DFT results

| crystal | symmetry | theory | remark | net spin moment [μ_B/atom] |
|---|---|---|---|---|
| CaBiO2Cl | Amm2 | r²SCAN+rVV10 | - | 0.00 |
| double perovskite Ba2CdWO6 | - | r²SCANh | - | 0.00 |
| Li4Ag2F11 | Amm2 | r²SCAN | - | 0.00 |
| Mn5O4F2 | C2 | r²SCAN+U | - | 0.00 |
| Be7Se4S3 | C2 | HSEsol | - | 0.00 |
| Ca4Rh7As6 | Im-3m | PBE | - | 0.00 |
| VSb2 | I4/mcm | PBEsol | - | 0.00 |
| Mg2Fe3CrO8 | R-3m | r²SCAN+U | - | 0.86 |
| elpasolite K2LiScF6 | Fm-3m | r²SCAN | - | 0.00 |
| LiCaPO4 | P31c | r²SCAN0 | - | 0.00 |
| NaTlPdF6 | P-31c | r²SCAN | - | 0.00 |
| TiNi5 | P6/mmm | PBE | - | 0.18 |
| CsMgNbO4 | F-43m | r²SCAN | - | 0.00 |
| CrRhO2(OH)2 | Pmc21 | r²SCAN+U+rVV10 | - | 0.00 |
| Ni3GaAl2 | P4/mmm | r²SCAN | - | 0.00 |
| KNbCl6 | I-4 | r²SCAN+rVV10 | - | 0.00 |
| CsCuWS4 | I-4 | PBE | - | 0.00 |
| BeIn2At4 | P21 | r²SCAN+rVV10 | - | 0.00 |
| RbBiHf2O6 | P4mm | HSEsol | - | 0.00 |
| SrCdSiS4 | Ama2 | r²SCAN+rVV10 | - | 0.00 |
| Ba3Am2O5Te | Pmmm | r²SCAN | - | 0.00 |
| Bi2InO4Cl | P4/mmm | r²SCAN | - | 0.00 |
| Na4Li6Cr5F24 | Fddd | r²SCAN+U | the magnetic order is undecided | 0.41 |
| Zr2Ti2Cu3 | P6/mmm | PBEsol | - | 0.00 |